* In2O3 (Ia-3) with W on 6.25% of the In sites (1.9×10²¹ cm⁻³), periodic array of neutral dopants, site beside 6 O, at the undoped r2SCAN lattice, site symmetry 2: r2SCAN (remark: not checked against measurements; another form is close in energy, and other methods may prefer it) spin-orbit-induced change in the band-filling energy EF − Ec of the undoped host at equivalent rigid-band electron doping -0.002 eV
* Si(111):H with one H per top Si, etch step (*Si)2SiH2 + H(g) → (*Si)SiH3 + *Si• (H• breaking the Si-Si back bond; once the site has reacted with 1 H2), 1.15 nm² surface cell: HSE06-D3(BJ)//r²SCAN+rVV10 (remark: not checked against measurements) energy of the product relative to the separated reactants -1.20 eV
* H_i in amorphous InGaZnO4 with a low mass density of 4.75 g/cm³, 168-atom supercell, sample 8: r2SCAN (remark: a learned potential made the glass; not checked against measurements; the RPA puts such levels lower in energy) charge transition level ε(+1/-1) below the CBM using the lowest-energy site of each charge state (-1 state restricted to the hydride) -0.89 eV, energy separation EC − ET for the +1/-1 transition between the lowest-energy sites of the two charge states -0.70 eV
* Y-doped wurtzite AlN with Y on 33.3% of cation sites, (0001) film, 0% epitaxial strain, one Al32Y16N48 SQS supercell: r²SCAN+rVV10 calculated density 4.085 g/cc, effective frequency of polar phonons polarised perpendicular to c 541 cm-1, effective polar phonon frequency along c 440 cm-1
* amorphous Al2O3 surface bearing 7.2 OH groups per nm², reaction [C2H3O2]* + WCl5 → Cl* + [C2H3O2]WCl4* at a full inhibitor layer of acetic acid (bound by AcOH + OH* → C2H3O2* + H2O; 5.4 per nm²), 1.11 nm² supercell: rev-vdW-DF2//r²SCAN+rVV10 (remark: not checked against measurements; from a constrained structure, not a true saddle; one patch of a glass that a learned potential made; the reference layer relaxed to a lower form; the slab has a lower form) ΔETS (vs. separated reactants) 1.11 eV, activation barrier from the adsorbed state 2.21 eV
* amorphous SiO2 with 4.1 OH per nm², reaction O-H* + O-Zr(NMe2)3* → (O)2Zr(NMe2)2* + HNMe2 (later ligand exchange; following O-H* + Zr(NMe2)4 → O-Zr(NMe2)3* + HNMe2; the grafted Zr is bonded to one O of the surface), 1.45 nm² cell: transition-state theory on rev-vdW-DF2//r²SCAN+rVV10 (remark: r2SCAN+rVV10 missed its lab check on barriers; may be largely strain; one patch of a glass that a learned potential made) log10[k(100 °C)/s⁻¹] 11.9, log10[k(200 °C)/s⁻¹] 12.0, log10[k(300 °C)/s⁻¹] 12.1, log10[k(400 °C)/s⁻¹] 12.2
* S on Zr's site in free-standing monolayer 1T-ZrS2: dielectric-dependent range-separated hybrid r²SCAN (remark: such values missed their lab check) trap level Et − Ev (0/-2) 2.20 eV, trap depth Ec − Et (0/-2) 0.66 eV, (0/-2) transition level referenced to vacuum -5.31 eV
* dmpd adsorbed on Ru(0001), dmpd: 2,4-dimethylpentadienyl: r²SCAN+rVV10//rev-vdW-DF2 (remark: the same calculation in rev-vdW-DF2 missed its lab check) ΔE_form (ref. CH4(g) and H2(g)) 4.30 eV